Calculated properties

r2SCAN+SOC gives an ultrathin sheet of 1T-platinum(IV) selenide (P-3m1) (1 layer) a theoretical lowest direct bandgap of 1.645 eV.
SCAN gives the (001) rock-salt thallium monoiodide surface (7.1 Å film) a theoretical lowest direct bandgap of 3.099 eV. When bulk TlI (Cmcm) is measured, the band gap is 2.79 eV.
PBEsol gives the (010) SnGeSTe surface (Cm) (6.3 Å film) a theoretical lowest direct bandgap of 0.934 eV.
HSEsol gives the (001) surface of Cu2GaAlO4 (Pnnm) (4.4 Å film) a theoretical lowest direct bandgap of 2.275 eV.